Calculated properties

compound & system & theory & remark & core-level Ca 2p binding-energy shift (relative to the perfect crystal) [eV] \\
\hline
fluorite CaF2 & yttrium-for-calcium substitution, charge +1, atom: Ca with 8 F at 2.33 to 2.42 Å, 3.9 Å from the defect & PBEsol ΔSCF on r2SCAN geometries & such values missed their lab check, which had only other elements & 0.51 \\